Calculations on tricarbonyl(trimethylenemethane)ruthenium adsorbed on a full inhibitor layer of phenol (bound by phenol + OH* → C6H5O* + H2O; 4.1 per nm²) on amorphous SiO2 with 4.1 OH per nm² (1.45 nm² cell) with transition-state theory on ωB97M-V//r2SCAN+rVV10 (remark: not checked against measurements; one patch of a glass that a learned potential made; the slab has a lower form; with estimated vibrations) yield a log10 of the first-order rate constant for molecular desorption in s⁻¹ at 150 °C of 11.2 and a log10 of the first-order rate constant for molecular desorption in s⁻¹ at 250 °C of 12.4.
Calculations on dicarbonyl(cyclopentadienyl)(ethyl)ruthenium adsorbed on a full inhibitor layer of bis(dimethylamino)dimethylsilane (bound by SiMe2(NMe2)2 → SiC4H12N* + C2H6N*; 1.1 per nm²), less one molecule per cell, on bare (100) face of TiN (lateral cell area: 1.78 nm²) with transition-state theory on optB88-vdW//r2SCAN+rVV10 (remark: not checked against measurements; with estimated vibrations) yield an Arrhenius activation energy E$_{a}$,des for desorption of the intact molecule, T = 250 °C of 1.12 eV, a log10 of the first-order rate constant for molecular desorption in s⁻¹ at 150 °C of 5.7, a log10 of the first-order rate constant for molecular desorption in s⁻¹ at 250 °C of 8.3 and a log10 of the first-order rate constant for molecular desorption in s⁻¹ at 350 °C of 10.0.
With HSE06-D3(BJ)//r2SCAN+rVV10, we obtain for the reaction OH* + OctSH → C8H17S* + H2O (OctSH = 1-octanethiol) on amorphous HfO$_{2}$ with 6.7 OH per 100 Å² of surface (lateral cell area: 2.39 nm²) (remark: not checked against measurements; one patch of a glass that a learned potential made) a ΔE, separated reactants → adsorbed products of -1.46 eV, a reaction energy including product desorption, relative to the separated reactants of -0.60 eV, a reaction energy from the separated reactants to the separated products, with the surface annealed of -0.79 eV and a desorption energy E$_{des}$ of the gas-phase product of 0.87 eV.
With transition-state theory on r2SCAN+rVV10, we obtain for the reaction Hf(NO3)4 → HfN4O12* (with its ring open) at a full inhibitor layer of aniline (bound by aniline → C6H6N* + ½ H2; 2.7 per nm²), less one molecule per cell, on clean W(110) (10 Pa gas pressure, 1.48 nm² cell) (remark: not checked against measurements; an upper limit; other bonds change too; with estimated vibrations) a lg(r$_{net}$ / s⁻¹) per site, competing pathways excluded, T = 150 °C of 4.1, a lg(r$_{net}$ / s⁻¹) per site, competing pathways excluded, T = 250 °C of 4.0 and a lg(r$_{net}$ / s⁻¹) per site, competing pathways excluded, T = 350 °C of 4.0.
With transition-state theory on rev-vdW-DF2//r2SCAN+rVV10, we obtain for the reaction Hf(NMe2)4 → C8H23HfN4* + H* (by C-H scission; Hf(NMe2)4 = tetrakis(dimethylamido)hafnium) at a full inhibitor layer of p-toluidine (bound by toluidine → C7H8N* + ½ H2; 1.9 per nm²), less one molecule per cell, on clean Ru(0001) (10 Pa gas pressure, 1.57 nm² cell) (remark: not checked against measurements; with estimated vibrations) a lg(r$_{net}$ / s⁻¹) per site, competing pathways excluded, T = 150 °C of 4.1, a lg(r$_{net}$ / s⁻¹) per site, competing pathways excluded, T = 250 °C of 4.1 and a lg(r$_{net}$ / s⁻¹) per site, competing pathways excluded, T = 350 °C of 4.0.